Calculated properties

r²SCAN gives a neutral Zn-on-Te antisite (site 5 of 5) in Mg2Zn4SeTe5 in P3m1 (36-atom cell) a largest spin moment on one atom of 0.215 μB. r²SCAN gives Ba4Zn in I4/m a volume of 50.9 Å³ per atom. r²SCAN gives NpBr3(0001) surface in P63/m (8.7 Å film) (remark: doubtful: it includes the strain energy of another functional's geometry) a surface energy of 0.04 J/m². DD-r2SCANH gives a S_Br center in Fr4ClBr3 in Pm-3m (1 in 12) a calculated gap between filled and empty levels of 4.349 eV, a net spin moment of the cell of 1 μB and a largest spin moment on one atom of 0.512 μB. r²SCAN gives the (11-20) surface of CaRhSb2 in R3m (4.3 Å film) a mean distance to the nearest neighbour of 2.711 Å, a distance between the film's outermost nuclei of 3.131 Å and a shortest distance between two atoms of 2.546 Å. r²SCAN gives a neutral v_Au center in Mg4Au2Ag3 in P-3m1 (36-atom cell) a density of states within about 0.4 eV of the Fermi level of 0.274 states/eV per atom. HSE gives CaY8(110) surface in I4/mmm (15.0 Å film) (remark: doubtful: it includes the strain energy of another functional's geometry) a surface energy of 1.04 J/m². GGA-PBEsol gives a (100) film of ScIn4N5 (about 7 Å thick ({310} on the underlying cubic axes)) a lattice constant a of 4.642 Å, a lattice constant b of 7.288 Å, a mean distance to the nearest neighbour of 2.166 Å and a height between the outermost atoms of 7.558 Å. r²SCAN predicts that the (100) surface of Cd2ZnSeTe2 in I-4m2 (8.8 Å film) has an ionization potential of 5.55 eV. HSE gives In substituting for V in Ta2VO6 in P42/mnm (1 in 4) (remark: not the ground state; doubtful: the moment doesn't fit the electron count, so bands are partly filled on this k-mesh) a calculated widest gap near the Fermi level of 1.149 eV, a calculated gap between filled and empty levels of 0.000 eV, a net spin moment of the cell of 9.748 μB and a largest spin moment on one atom of 2.567 μB. GGA-PBEsol predicts that a neutral P_Al center (next to 1 As and 3 P) in Ga3Al3P5As in P2 (24-atom cell, from the pure elements) has a defect formation energy of 2.77 eV. GGA-PBEsol predicts that a Li_Mg center in Mg4NiCu in P4/mcc (12.5% Li) has a density of states within about 0.4 eV of the Fermi level of 0.412 states/eV per atom. GGA-PBEsol gives Cr5Al8 in R3m a lattice constant a of 12.75 Å and a lattice constant c of 7.673 Å. In the lab, it shows a = 12.72, c = 7.93 Å (D8_10 type). GGA-PBEsol gives a Si_S center in Cu3AsS4 in P-43m (1 in 16) (remark: doubtful: the average over energy may be far from the value at the Fermi level itself, and can even change the other way) a density of states within about 0.4 eV of the Fermi level of 0.395 states/eV per atom. r²SCAN gives a (10-10)-oriented film of TaMoFe4 (about 8 Å thick, with Co for the outermost Fe) (remark: doubtful) a net moment of 1.35 μB per atom. evGW@r2SCAN predicts that a neutral H vacancy in NaLiSiH6 in P312 (72-atom cell) has a calculated gap between filled and empty levels of 2.741 eV.